{"formula": "La2MgZnS5(100)", "sg": "Cmc21, no. 36", "case": "La2MgZnS5-terminated, with La2MgZnS5 beneath", "xc": "r2SCAN meta-GGA", "energy of the lowest unoccupied surface state below the CBM [eV]": 0.19, "directionally averaged tensile surface stress [N/m]": -0.2}
{"formula": "C6H6CuN8O4", "sg": "P21/c", "case": "(10-1) surface, ending in OH over N", "xc": "r²SCAN+rVV10", "energy of the lowest unoccupied surface state below the CBM [eV]": 0.22, "directionally averaged tensile surface stress [N/m]": 0.1}
{"formula": "NH4Sn(SO4)F(010)", "sg": "P21/c, no. 14", "case": "SnO-terminated, with SO beneath", "xc": "r²SCAN+rVV10", "energy of the lowest unoccupied surface state below the CBM [eV]": 0.27, "directionally averaged tensile surface stress [N/m]": 0.3}
{"formula": "BaMnFeF7", "sg": "P21/c", "case": "(010) surface, ending in F over F", "xc": "r²SCAN+U", "energy of the lowest unoccupied surface state below the CBM [eV]": 0.23, "directionally averaged tensile surface stress [N/m]": -0.2}
{"formula": "BaMn2Si2O7(001)", "sg": "C2/c, no. 15", "case": "MnO-terminated, with O beneath", "xc": "r²SCAN+U", "energy of the lowest unoccupied surface state below the CBM [eV]": 0.52, "directionally averaged tensile surface stress [N/m]": 0.8}
{"formula": "Li3SrMnN3(0001)", "sg": "R-3, no. 148", "case": "terminated by 3 Li, with 3 N beneath", "xc": "r2SCAN meta-GGA", "energy of the lowest unoccupied surface state below the CBM [eV]": 0.27, "directionally averaged tensile surface stress [N/m]": 1.5}
{"formula": "SiAsSe3(10-17)", "sg": "R-3, no. 148", "case": "Se-terminated, with Se (out of SiSe), Si (out of SiSe), Se, As and Se beneath", "xc": "r²SCAN+rVV10", "energy of the lowest unoccupied surface state below the CBM [eV]": 0.13, "directionally averaged tensile surface stress [N/m]": 0.2}
{"formula": "RhF3", "sg": "R-3c", "case": "(10-11) surface, ending in half a plane of Rh over F", "xc": "r2SCAN meta-GGA", "energy of the lowest unoccupied surface state below the CBM [eV]": 0.76, "directionally averaged tensile surface stress [N/m]": 0.2}
{"formula": "Cu3(AsO4)2(011)", "sg": "P-1, no. 2", "case": "Cu-terminated, with O beneath", "xc": "r2SCAN meta-GGA", "energy of the lowest unoccupied surface state below the CBM [eV]": 0.62, "directionally averaged tensile surface stress [N/m]": -0.7}
{"formula": "La4As2O3S6", "sg": "Iba2", "case": "(100) surface, ending in As (out of AsS) over S, S, S (out of AsS) and La", "xc": "r2SCAN meta-GGA", "energy of the lowest unoccupied surface state below the CBM [eV]": 0.83, "directionally averaged tensile surface stress [N/m]": 0.7}
{"formula": "ZnSiAsP", "sg": "I212121", "case": "(011) surface, ending in half a plane of As over Zn", "xc": "r2SCAN meta-GGA", "energy of the lowest unoccupied surface state below the CBM [eV]": 0.37, "directionally averaged tensile surface stress [N/m]": 2.6}
{"formula": "BaMnB2O5(100)", "sg": "P21/c, no. 14", "case": "O-terminated, with Ba beneath", "xc": "r²SCAN+U", "energy of the lowest unoccupied surface state below the CBM [eV]": 0.71, "directionally averaged tensile surface stress [N/m]": -1.2}
{"formula": "Ba2MgAl2As4", "sg": "C2/m", "case": "(001) surface, ending in Ba over As", "xc": "r²SCAN+rVV10", "remark": "The ionisation energy lies outside the usual range, so it may be wrong", "energy of the lowest unoccupied surface state below the CBM [eV]": 0.24, "directionally averaged tensile surface stress [N/m]": -0.6}
{"formula": "Ba5P4(001)", "sg": "Pnma, no. 62", "case": "terminated by 2 Ba, with 2 Ba and P beneath", "xc": "r²SCAN+rVV10", "energy of the lowest unoccupied surface state below the CBM [eV]": 0.35, "directionally averaged tensile surface stress [N/m]": 0.3}
{"formula": "Ni2Ge3O8", "sg": "C2/m", "case": "(001) surface, ending in half a plane of Ge over O", "xc": "r²SCAN+U", "energy of the lowest unoccupied surface state below the CBM [eV]": 0.15, "directionally averaged tensile surface stress [N/m]": -4.9}
{"formula": "Y2Bi2O7", "sg": "P21", "case": "(10-1) surface, ending in O over Bi", "xc": "r2SCAN meta-GGA", "energy of the lowest unoccupied surface state below the CBM [eV]": 0.26, "directionally averaged tensile surface stress [N/m]": 1.7}
{"formula": "Cs2AgSbCl6 double perovskite(100)", "case": "terminated by a half layer of Cs2Cl2, with AgSbCl4 beneath", "xc": "r²SCAN+rVV10", "energy of the lowest unoccupied surface state below the CBM [eV]": 0.20, "directionally averaged tensile surface stress [N/m]": 0.4}
{"formula": "Ca3BN3", "sg": "P4/mmm", "case": "(100) surface, ending in half a plane of Ca2N over CaBN2", "xc": "r2SCAN meta-GGA", "remark": "The ionisation energy lies outside the usual range, so it may be wrong", "energy of the lowest unoccupied surface state below the CBM [eV]": 0.51, "directionally averaged tensile surface stress [N/m]": 0.3}
{"formula": "Ca2ZrO4(010)", "sg": "Pbam, no. 55", "case": "O-terminated, with Ca beneath", "xc": "r2SCAN meta-GGA", "energy of the lowest unoccupied surface state below the CBM [eV]": 0.47, "directionally averaged tensile surface stress [N/m]": -1.3}
{"formula": "CuSb2F12(010)", "sg": "P-1, no. 2", "case": "terminated by a half layer of Cu, with 6 F beneath", "xc": "r²SCAN+rVV10", "energy of the lowest unoccupied surface state below the CBM [eV]": 0.11, "directionally averaged tensile surface stress [N/m]": -0.4}
{"formula": "MgNiSnO4(101)", "sg": "Imma, no. 74", "case": "terminated by a half layer of Ni, with Mg beneath", "xc": "r²SCAN+U", "energy of the lowest unoccupied surface state below the CBM [eV]": 0.71, "directionally averaged tensile surface stress [N/m]": -1.3}
{"formula": "Ba2ScGaO5(011)", "sg": "Imma, no. 74", "case": "terminated by a half layer of Sc, with O beneath", "xc": "r2SCAN meta-GGA", "energy of the lowest unoccupied surface state below the CBM [eV]": 1.00, "directionally averaged tensile surface stress [N/m]": 0.0}
{"formula": "alpha-CuNb2O6(001)", "case": "O-terminated, with 2 O beneath", "xc": "r2SCAN meta-GGA", "energy of the lowest unoccupied surface state below the CBM [eV]": 0.21, "directionally averaged tensile surface stress [N/m]": -0.1}
{"formula": "AgAl3As2Se2(114)", "sg": "P-4m2, no. 115", "case": "AgAl3As2Se2-terminated, with AgAl3As2Se2 beneath", "xc": "r2SCAN meta-GGA", "energy of the lowest unoccupied surface state below the CBM [eV]": 0.29, "directionally averaged tensile surface stress [N/m]": 0.5}